r2SCAN+rVV10 gives PbBi$_{2}$S$_{4}$(001) on top of Ge(100) a shortest distance across of 2.32 Å and an interface dipole of -0.0186 eV.

r2SCAN+rVV10 with HSE06 band edges gives F-43m BeSe(110) on P4/nmm SnO(001) a valence offset (film less substrate) of -2.14 eV and a conduction offset (film less substrate) of 0.952 eV.